NaTa3O8 in Ibam, substitutional Gd impurity at the Na site / HSE06 (remark: further charges may be stable; 4f levels left out) / (2+/+) defect level above the top of the valence band: 4.19 eV / (2+/+) defect level below the bottom of the conduction band: 0.04 eV / (+/0) defect level above the top of the valence band: 4.22 eV / (+/0) defect level below the bottom of the conduction band: 0.01 eV
Zn2TaN3 in Cmc21, N interstitial / HSE06 / (2+/+) defect level above the top of the valence band: 0.35 eV / (2+/+) defect level below the bottom of the conduction band: 3.15 eV / (+/0) defect level above the top of the valence band: 1.36 eV / (+/0) defect level below the bottom of the conduction band: 2.14 eV / (0/−) defect level above the top of the valence band: 2.27 eV / (0/−) defect level below the bottom of the conduction band: 1.23 eV
α-quartz SiO2, pair made of a substitutional C impurity at the Si site and a substitutional C impurity at the Si site / r2SCAN (remark: the host may rearrange around C_Si–C_Si(-1); the host may rearrange around C_Si–C_Si(-2); some electrons of C_Si–C_Si(-2) may be the host's own) / (−/2−) defect level above the top of the valence band: 6.07 eV
ScGa3N4 in Cm, N vacancy, site 2a at 0.06 0 0.71 / HSE06 (remark: further charges may be stable) / (0/−) defect level above the top of the valence band: 3.20 eV / (0/−) defect level below the bottom of the conduction band: 0.19 eV
BaPdTeO6 in P312, Ba on Pd's site / HSE06 (remark: further charges may be stable) / (−/2−) defect level above the top of the valence band: 1.56 eV / (−/2−) defect level below the bottom of the conduction band: 1.76 eV
SrSb2F12 in P-1, substitutional Cr impurity at the Sb site / r2SCAN+rVV10 with HSE06 band edges / (+/0) defect level above the top of the valence band: 2.07 eV / (+/0) defect level below the bottom of the conduction band: 5.17 eV / (0/−) defect level above the top of the valence band: 4.05 eV / (0/−) defect level below the bottom of the conduction band: 3.19 eV / (−/2−) defect level above the top of the valence band: 6.62 eV / (−/2−) defect level below the bottom of the conduction band: 0.62 eV
ordered CdTe0.5Se0.5 in P-4m2, substitutional N impurity at the Se site / r2SCAN+rVV10 with HSE06 band edges / (0/−) defect level above the top of the valence band: 0.06 eV / (0/−) defect level below the bottom of the conduction band: 1.29 eV
Ba3ZnNb2O9 in P-3m1, Ba vacancy, site 2d at 1/3 2/3 0.34 / HSE06 (remark: further charges may be stable) / (4+/3+) defect level above the top of the valence band: 0.64 eV / (4+/3+) defect level below the bottom of the conduction band: 3.71 eV / (3+/2+) defect level above the top of the valence band: 0.82 eV / (3+/2+) defect level below the bottom of the conduction band: 3.53 eV / (2+/2−) defect level above the top of the valence band: 1.00 eV / (2+/2−) defect level below the bottom of the conduction band: 3.35 eV